Calculated properties

Q: What does ωB97M-V/SMD//B3LYP-D4 with 12 explicit outer waters and a learned potential's vibrations give for the aqueous conversion of [Ce(C5H8NO2)(H2O)7]²⁺ (capped square antiprismatic, doublet, ligand bound by 1 amine N and 1 carboxyl O) to [Ce(C5H8NO2)(H2O)8]²⁺ (capped square antiprismatic, doublet, ligand bound by 1 carboxyl O) (balanced by liquid water; ligand, in any protonation state: L-prolinate) (remark: not checked against measurements; unsure by about 10 kJ/mol)?
A: The standard Gibbs free energy change at 25 °C is 7.0 kJ/mol.